Simulation summary

* tausonite (STO), argon interstitial: hybrid DFT (HSE06) (remark: the carriers may be the host's own; a lower state may be missing; the guest may have taken a host atom's site; this method missed its lab check) lower limit of the stable charge states 0.00 e
* Si₀.₅Ge₀.₅(100)-(2×1):H, one H per dimer atom, with an Cl areal density of 3.3 nm⁻² replacing H, recoil ejection of SiCl from the surface, kick along the outward normal to the group SiCl as a whole, which has 3 Si-Ge bonds to the surface and whose Si lies 1.93 Å below the highest atom, 1.22 nm² cell at 0 K: HSE06 on r2SCAN geometries (remark: not checked against measurements) energy to remove a neutral SiCl fragment to infinity without any relaxation 5.91 eV
* OH-terminated bixbyite In₂O₃(111) with a bridging OH density of 3.4 nm⁻², C atom (in C12H33HfN4; bonded to 2 H, N and C; C-N 1.49 Å, C-C 1.52 Å; one of 2 alike) of reacted Hf(NEtMe)4 (turned into C12H33HfN4 (with H from the slab, on O)), coverage 0.56 per nm²: HSE06 ΔSCF on r2SCAN+rVV10 geometries (remark: not checked against measurements; other products may be lower) C 1s core-level shift with respect to C bound to 2 H, N and C in gaseous TEMAH -0.42 eV
* monoclinic hafnia, substitutional silicon impurity at the hafnium site next to the copper interstitial, charge +2, spin 1/2, about C1 symmetry, nucleus: O with 1 Cu at 1.92 Å and 3 Hf at 2.13 to 2.17 Å, 1.92 Å from the atom with the most spin: hybrid DFT (HSE06) isotropic hyperfine interaction with the oxygen-17 nucleus -27.4 MHz, electron–nuclear dipolar coupling constant T for ¹⁷O (A∥ = A_iso + 2T) -13.5 MHz, oxygen-17 quadrupole coupling constant (QCC) -2.76 MHz, EFG asymmetry (V_xx − V_yy)/V_zz 0.50, net spin within the atom's Voronoi cell 0.071 electrons, integrated s spin density inside the atomic PAW sphere 0.004 electrons